Computed values

initially clean Si(111)-(2×2) adatom–rest-atom surface after adsorption of 3.9 I atoms per nm², A = 1.53 nm² per surface cell
functional: r2SCAN+rVV10
remark: a rebuilt layer, which a real surface needn't reach; from a provisional projection
average back-bond ICOHP to Si before surface modification (bonds that stay intact, surface Si that receives 1 added I): -4.73 eV
mean ICOHP of remaining silicon–silicon back bonds after the modification at surface Si attached to 1 added I: -4.81 eV